Computed values

| compound | system | method | remark | result |
|---|---|---|---|---|
| *CH<sub>3</sub>NCH + *O → *CH<sub>3</sub>NC + *OH on Mo(321) | - | harmonic transition-state theory on RPBE//rev-vdW-DF2 | - | log10 of the forward rate constant in site⁻¹ s⁻¹ at 200 °C and unit coverages -0.5; log10 of the forward rate constant in site⁻¹ s⁻¹ at 300 °C and unit coverages 1.9; log10 of the forward rate constant in site⁻¹ s⁻¹ at 400 °C and unit coverages 3.5; log10 of the reverse rate coefficient in s⁻¹ per surface site at 300 °C, for unit coverages of the reacting species 3.2 |
| surface reaction CH<sub>2</sub>C(CH)CH<sub>2</sub>O_ads → CH<sub>2</sub>C(C)CH<sub>2</sub>O_ads + H_ads on single-crystal Ru(10-15) | - | harmonic transition-state theory on optB88-vdW//rev-vdW-DF2 | the same calculation in rev-vdW-DF2 missed its lab check on barriers | log10 of the forward rate constant in s⁻¹ at 200 °C 12.7; log10 of the forward rate constant in s⁻¹ at 300 °C 12.9; log10 of the forward rate constant in s⁻¹ at 400 °C 13.0; log10 of the reverse rate coefficient in s⁻¹ per surface site at 300 °C, for unit coverages of the reacting species 5.4 |
| the reaction RhHCl2* → RhCl2* + H* on Al/Rh-terminated RhAl(110) | - | harmonic transition-state theory on optB88-vdW//rev-vdW-DF2 | the same calculation in rev-vdW-DF2 missed its lab check on barriers | log10 of the forward rate constant in s⁻¹ at 200 °C 10.0; log10 of the forward rate constant in s⁻¹ at 300 °C 10.6; log10 of the forward rate constant in s⁻¹ at 400 °C 10.9; log10 of the reverse rate coefficient in s⁻¹ per surface site at 300 °C, for unit coverages of the reacting species 8.2 |
| reaction NbH2Cp2* → NbH2(Cp)* + (Cp)* on Si-terminated NbSi2(10-12) | - | harmonic transition-state theory on optB88-vdW//rev-vdW-DF2 | the same calculation in rev-vdW-DF2 missed its lab check on barriers; a much lower path may exist; the saddle is mainly another motion than the bond's breaking | log10 of the forward rate constant in s⁻¹ at 200 °C -6.6; log10 of the forward rate constant in s⁻¹ at 300 °C -3.2; log10 of the forward rate constant in s⁻¹ at 400 °C -0.8 |
| AlH<sub>2</sub>(CH<sub>3</sub>)(a) → AlH<sub>2</sub>(a) + CH<sub>3</sub>(a), NiAl(110), Al/Ni termination | - | harmonic transition-state theory on RPBE//rev-vdW-DF2 | - | log10 of the forward rate constant in s⁻¹ at 200 °C 1.5; log10 of the forward rate constant in s⁻¹ at 300 °C 3.4; log10 of the forward rate constant in s⁻¹ at 400 °C 4.7; log10 of the reverse rate coefficient in s⁻¹ per surface site at 300 °C, for unit coverages of the reacting species 11.6; log10 of the reactive sticking coefficient at 300 °C -0.7 |
| *Rh(CH<sub>2</sub>CHCH<sub>2</sub>)(CO)<sub>2</sub> + *O → *Rh(CH<sub>2</sub>CHCH)(CO)<sub>2</sub> + *OH on Rh(211) | - | harmonic transition-state theory on optB88-vdW//rev-vdW-DF2 | the same calculation in rev-vdW-DF2 missed its lab check on barriers | log10 of the forward rate constant in site⁻¹ s⁻¹ at 200 °C and unit coverages -1.7; log10 of the forward rate constant in site⁻¹ s⁻¹ at 300 °C and unit coverages 0.9; log10 of the forward rate constant in site⁻¹ s⁻¹ at 400 °C and unit coverages 2.8; log10 of the reverse rate coefficient in s⁻¹ per surface site at 300 °C, for unit coverages of the reacting species -0.8 |
| MoO<sub>2</sub>(ad) → MoO(ad) + O(ad) on β-Mo<sub>2</sub>N(001) (Mo/N-terminated) | - | harmonic transition-state theory on r2SCAN+rVV10//rev-vdW-DF2 | the same calculation in rev-vdW-DF2 missed its lab check on barriers | log10 of the forward rate constant in s⁻¹ at 200 °C -7.9; log10 of the forward rate constant in s⁻¹ at 300 °C -4.2; log10 of the forward rate constant in s⁻¹ at 400 °C -1.6; log10 of the reverse rate coefficient in s⁻¹ per surface site at 300 °C, for unit coverages of the reacting species 10.0 |
| surface reaction H<sub>2</sub>O_ads + F_ads → HF_ads + OH_ads on Al-terminated θ-CuAl<sub>2</sub>(001) | - | harmonic transition-state theory on r2SCAN+rVV10//rev-vdW-DF2 | the same calculation in rev-vdW-DF2 missed its lab check on barriers; a lower minimum lies just before the saddle | log10 of the forward rate constant in site⁻¹ s⁻¹ at 200 °C and unit coverages 8.2; log10 of the forward rate constant in site⁻¹ s⁻¹ at 300 °C and unit coverages 9.2; log10 of the forward rate constant in site⁻¹ s⁻¹ at 400 °C and unit coverages 9.9 |
| the reaction Ti(Cp)* + H* → Ti* + CpH* on Al-terminated γ-TiAl(110) | - | harmonic transition-state theory on optB88-vdW//rev-vdW-DF2 | the same calculation in rev-vdW-DF2 missed its lab check on barriers; only an estimate, as no saddle converged | log10 of the forward rate constant in site⁻¹ s⁻¹ at 200 °C and unit coverages -17.9; log10 of the forward rate constant in site⁻¹ s⁻¹ at 300 °C and unit coverages -12.4; log10 of the forward rate constant in site⁻¹ s⁻¹ at 400 °C and unit coverages -8.6; log10 of the reverse rate coefficient in s⁻¹ per surface site at 300 °C, for unit coverages of the reacting species 11.6 |
| splitting of adsorbed O<sub>2</sub> into 2 oxygen adatoms on the (111) surface of iridium precovered with 1.2 ethylcyclopentadienyl ligands per square nanometer | slab area 1.61 × 10⁻¹⁴ cm² per cell | harmonic transition-state theory on optB88-vdW//rev-vdW-DF2 | the same calculation in rev-vdW-DF2 missed its lab check on clean surfaces' barriers | log10 of the forward rate constant in s⁻¹ at 200 °C 10.6; log10 of the forward rate constant in s⁻¹ at 300 °C 11.0; log10 of the forward rate constant in s⁻¹ at 400 °C 11.3; log10 of the reverse rate coefficient in s⁻¹ per surface site at 300 °C, for unit coverages of the reacting species -7.7 |
| Cl dissociation step SiCl<sub>2</sub>N(C(CH<sub>3</sub>)(NCH(CH<sub>3</sub>)<sub>2</sub>))(CH(CH<sub>3</sub>)<sub>2</sub>)(ad) → SiClN(C(CH<sub>3</sub>)(NCH(CH<sub>3</sub>)<sub>2</sub>))(CH(CH<sub>3</sub>)<sub>2</sub>)(ad) + Cl(ad) on the Ni/Si-terminated NiSi(111) slab | - | harmonic transition-state theory on RPBE//rev-vdW-DF2 | the barrier may be too low, as DFT didn't follow the whole path | log10 of the forward rate constant in s⁻¹ at 200 °C 8.0; log10 of the forward rate constant in s⁻¹ at 300 °C 8.8; log10 of the forward rate constant in s⁻¹ at 400 °C 9.3 |
| cleavage of adsorbed SiHN(C(CH<sub>3</sub>)(NCH<sub>3</sub>))(CH<sub>3</sub>) into surface-bound N,N'-dimethylacetamidinate and SiH on the nickel-terminated (100) face of delta-Ni<sub>2</sub>Si (axes chosen so that b < a < c) | Me-amd: N,N'-dimethylacetamidinate | harmonic transition-state theory on RPBE//rev-vdW-DF2 | - | log10 of the forward rate constant in s⁻¹ at 200 °C 5.2; log10 of the forward rate constant in s⁻¹ at 300 °C 6.5; log10 of the forward rate constant in s⁻¹ at 400 °C 7.5; log10 of the reverse rate coefficient in s⁻¹ per surface site at 300 °C, for unit coverages of the reacting species 8.1 |
| the reaction Ni(CH2CHCH2)2* → Ni(CH2CHCH2)(CH2CCH2)* + H* on Si-terminated NiSi2(111) | - | harmonic transition-state theory on RPBE//rev-vdW-DF2 | the barrier may be too low, as DFT didn't follow the whole path | log10 of the forward rate constant in s⁻¹ at 200 °C -0.1; log10 of the forward rate constant in s⁻¹ at 300 °C 2.3; log10 of the forward rate constant in s⁻¹ at 400 °C 4.0; log10 of the reverse rate coefficient in s⁻¹ per surface site at 300 °C, for unit coverages of the reacting species 4.4; log10 of the reactive sticking coefficient at 300 °C -3.0 |
| dissociation of adsorbed Ta(CH<sub>3</sub>O)<sub>2</sub>(NH<sub>3</sub>) to adsorbed Ta(CH<sub>3</sub>O)<sub>2</sub> and NH<sub>3</sub> on N-terminated ε-TaN(10-11) | - | harmonic transition-state theory on rev-vdW-DF2 | this method missed its lab check on barriers; the barrier may be too low, as DFT didn't follow the whole path | log10 of the forward rate constant in s⁻¹ at 200 °C 8.9; log10 of the forward rate constant in s⁻¹ at 300 °C 9.7; log10 of the forward rate constant in s⁻¹ at 400 °C 10.2; log10 of the reverse rate coefficient in s⁻¹ per surface site at 300 °C, for unit coverages of the reacting species 3.3 |
| the reaction AlH(CH3)Cl* → AlHCl* + CH3* on Al/Sc-terminated Al3Sc(111) | - | harmonic transition-state theory on rev-vdW-DF2 | this method missed its lab check on barriers | log10 of the forward rate constant in s⁻¹ at 200 °C 5.1; log10 of the forward rate constant in s⁻¹ at 300 °C 6.4; log10 of the forward rate constant in s⁻¹ at 400 °C 7.3; log10 of the reverse rate coefficient in s⁻¹ per surface site at 300 °C, for unit coverages of the reacting species 7.6; log10 of the reactive sticking coefficient at 300 °C 0.0 |
| the reaction SiICH3* → SiCH3* + I* on Si-terminated hexagonal MoSi2(10-11) | - | harmonic transition-state theory on r2SCAN+rVV10//rev-vdW-DF2 | the same calculation in rev-vdW-DF2 missed its lab check on barriers | log10 of the forward rate constant in s⁻¹ at 200 °C 9.7; log10 of the forward rate constant in s⁻¹ at 300 °C 10.2; log10 of the forward rate constant in s⁻¹ at 400 °C 10.6 |
| reaction CoCp(CO)2* → Co(cyclo[CCHCHCHCH])(CO)2* + H* on Si-terminated CoSi2(111) | - | harmonic transition-state theory on r2SCAN+rVV10//rev-vdW-DF2 | the same calculation in rev-vdW-DF2 missed its lab check on barriers | log10 of the forward rate constant in s⁻¹ at 200 °C 7.2; log10 of the forward rate constant in s⁻¹ at 300 °C 8.1; log10 of the forward rate constant in s⁻¹ at 400 °C 8.8; log10 of the reverse rate coefficient in s⁻¹ per surface site at 300 °C, for unit coverages of the reacting species 5.7; log10 of the reactive sticking coefficient at 300 °C 0.0 |
| reaction Al(iPr-amd)Cl* → Al(iPr-amd)* + Cl* on Al/Co-terminated CoAl(110) | iPr-amd: N,N'-diisopropylacetamidinate | harmonic transition-state theory on RPBE//rev-vdW-DF2 | the program warned about an electronic state | log10 of the forward rate constant in s⁻¹ at 200 °C 10.5; log10 of the forward rate constant in s⁻¹ at 300 °C 10.9; log10 of the forward rate constant in s⁻¹ at 400 °C 11.2; log10 of the reverse rate coefficient in s⁻¹ per surface site at 300 °C, for unit coverages of the reacting species 10.2 |
| reaction Al(acac)Cl* → Al(acac)* + Cl* on Al-terminated RuAl(100) | acac: acetylacetonate | harmonic transition-state theory on optB88-vdW//rev-vdW-DF2 | the same calculation in rev-vdW-DF2 missed its lab check on barriers; the saddle has no imaginary mode on a rigid slab | log10 of the forward rate constant in s⁻¹ at 200 °C 5.5; log10 of the forward rate constant in s⁻¹ at 300 °C 6.8; log10 of the forward rate constant in s⁻¹ at 400 °C 7.7; log10 of the reverse rate coefficient in s⁻¹ per surface site at 300 °C, for unit coverages of the reacting species 10.2 |
| CH<sub>3</sub>CH<sub>2</sub>CH<sub>3</sub>* -> CH<sub>3</sub>CH<sub>2</sub>CH<sub>2</sub>* + H* on IrSi(011) with Si termination, in the b < a < c setting | - | harmonic transition-state theory on rev-vdW-DF2 | this method missed its lab check on barriers | log10 of the forward rate constant in s⁻¹ at 200 °C 1.7; log10 of the forward rate constant in s⁻¹ at 300 °C 3.4; log10 of the forward rate constant in s⁻¹ at 400 °C 4.6; log10 of the reverse rate coefficient in s⁻¹ per surface site at 300 °C, for unit coverages of the reacting species 0.4; log10 of the reactive sticking coefficient at 300 °C -8.8 |
| dissociation of adsorbed SiF<sub>2</sub> into adsorbed SiF and F on the Co/Si-terminated CoSi(100) surface | - | harmonic transition-state theory on optB88-vdW//rev-vdW-DF2 | the same calculation in rev-vdW-DF2 missed its lab check on barriers | log10 of the forward rate constant in s⁻¹ at 200 °C 3.5; log10 of the forward rate constant in s⁻¹ at 300 °C 5.0; log10 of the forward rate constant in s⁻¹ at 400 °C 6.0; log10 of the reverse rate coefficient in s⁻¹ per surface site at 300 °C, for unit coverages of the reacting species 11.0; log10 of the reactive sticking coefficient at 300 °C 0.0 |
| the reaction SiH2OC(CH3)(CHC(CH3)(O))* → SiHOC(CH3)(CHC(CH3)(O))* + H* on Cu(111) | - | harmonic transition-state theory on r2SCAN+rVV10//rev-vdW-DF2 | the same calculation in rev-vdW-DF2 missed its lab check on barriers | log10 of the forward rate constant in s⁻¹ at 200 °C 10.8; log10 of the forward rate constant in s⁻¹ at 300 °C 11.2; log10 of the forward rate constant in s⁻¹ at 400 °C 11.5; log10 of the reverse rate coefficient in s⁻¹ per surface site at 300 °C, for unit coverages of the reacting species 11.3 |
| *WF<sub>6</sub> + *B → *WF<sub>5</sub> + *BF on W(110) | - | harmonic transition-state theory on r2SCAN+rVV10//rev-vdW-DF2 | the same calculation in rev-vdW-DF2 missed its lab check on barriers; an adsorbed state has a lower form, perhaps behind a barrier; DFT didn't follow the whole path | log10 of the forward rate constant in site⁻¹ s⁻¹ at 200 °C and unit coverages 5.5; log10 of the forward rate constant in site⁻¹ s⁻¹ at 300 °C and unit coverages 6.7; log10 of the forward rate constant in site⁻¹ s⁻¹ at 400 °C and unit coverages 7.4 |
| the reaction cyclo[CCCHCHCH]* → cyclo[CCCCHCH]* + H* on Al/Ir-terminated IrAl(110) | - | harmonic transition-state theory on rev-vdW-DF2 | this method missed its lab check on barriers | log10 of the forward rate constant in s⁻¹ at 200 °C -3.2; log10 of the forward rate constant in s⁻¹ at 300 °C -0.5; log10 of the forward rate constant in s⁻¹ at 400 °C 1.4; log10 of the reverse rate coefficient in s⁻¹ per surface site at 300 °C, for unit coverages of the reacting species 8.7 |
| reaction Ti(CH3CH(CH3)O)3* → Ti(CH3CH(CH3)O)2* + CH3CH(CH3)O* on N/Ti-terminated TiN(100) | - | harmonic transition-state theory on optB88-vdW//rev-vdW-DF2 | the same calculation in rev-vdW-DF2 missed its lab check on barriers | log10 of the forward rate constant in s⁻¹ at 200 °C -2.3; log10 of the forward rate constant in s⁻¹ at 300 °C 0.1; log10 of the forward rate constant in s⁻¹ at 400 °C 1.7; log10 of the reverse rate coefficient in s⁻¹ per surface site at 300 °C, for unit coverages of the reacting species 7.3 |
| the reaction CH3C* → CH3* + C* on Si-terminated C49-TiSi2(021) (axes a < c < b) | - | harmonic transition-state theory on rev-vdW-DF2 | this method missed its lab check on barriers | log10 of the forward rate constant in s⁻¹ at 200 °C -1.7; log10 of the forward rate constant in s⁻¹ at 300 °C 0.8; log10 of the forward rate constant in s⁻¹ at 400 °C 2.6; log10 of the reverse rate coefficient in s⁻¹ per surface site at 300 °C, for unit coverages of the reacting species -2.6 |
| reaction SiN(CH3)2* → N(CH3)2* + Si* on Si-terminated MnP-type RhSi(011) (axes b < a < c) | - | harmonic transition-state theory on r2SCAN+rVV10//rev-vdW-DF2 | the same calculation in rev-vdW-DF2 missed its lab check on barriers | log10 of the forward rate constant in s⁻¹ at 200 °C 11.7; log10 of the forward rate constant in s⁻¹ at 300 °C 12.0; log10 of the forward rate constant in s⁻¹ at 400 °C 12.2; log10 of the reverse rate coefficient in s⁻¹ per surface site at 300 °C, for unit coverages of the reacting species 9.7 |
| Si<sub>2</sub>H<sub>6</sub>* + Cl* → SiH<sub>3</sub>SiH<sub>2</sub>* + HCl* on the Si-terminated PtSi(011) surface (b < a < c) | - | harmonic transition-state theory on RPBE//rev-vdW-DF2 | only an estimate, as no saddle converged | log10 of the forward rate constant in site⁻¹ s⁻¹ at 200 °C and unit coverages 3.1; log10 of the forward rate constant in site⁻¹ s⁻¹ at 300 °C and unit coverages 4.6; log10 of the forward rate constant in site⁻¹ s⁻¹ at 400 °C and unit coverages 5.7; log10 of the reverse rate coefficient in s⁻¹ per surface site at 300 °C, for unit coverages of the reacting species 9.4 |
| H abstraction from adsorbed cyclo[C(CHCH<sub>3</sub>)CHCHCHCH] giving adsorbed cyclo[C(CHCH<sub>2</sub>)CHCHCHCH] and adsorbed H on Ru/Si-terminated CsCl-type RuSi(110) | - | harmonic transition-state theory on rev-vdW-DF2 | this method missed its lab check on barriers | log10 of the forward rate constant in s⁻¹ at 200 °C 5.1; log10 of the forward rate constant in s⁻¹ at 300 °C 6.4; log10 of the forward rate constant in s⁻¹ at 400 °C 7.4; log10 of the reverse rate coefficient in s⁻¹ per surface site at 300 °C, for unit coverages of the reacting species 7.0; log10 of the reactive sticking coefficient at 300 °C 0.0 |
| the reaction Al(N(CH3)2)(CH3)* → Al(N(CH3)2)* + CH3* on Al-terminated Al3Ti(110) | - | harmonic transition-state theory on RPBE//rev-vdW-DF2 | - | log10 of the forward rate constant in s⁻¹ at 200 °C 0.0; log10 of the forward rate constant in s⁻¹ at 300 °C 2.2; log10 of the forward rate constant in s⁻¹ at 400 °C 3.8; log10 of the reverse rate coefficient in s⁻¹ per surface site at 300 °C, for unit coverages of the reacting species 9.7 |